compound	symmetry	functional	unit-cell edge length a [Å]	lattice parameter b [Å]	c lattice constant [Å]	crystallographic density D_x [g/cm3]	mean nearest-neighbour (NN) spacing [Å]	conventional unit-cell parameter β [°]
monoclinic MgAg5Ga6	C2/m, no. 12	r²SCAN	9.111	8.900	5.197	7.880	2.788	100.8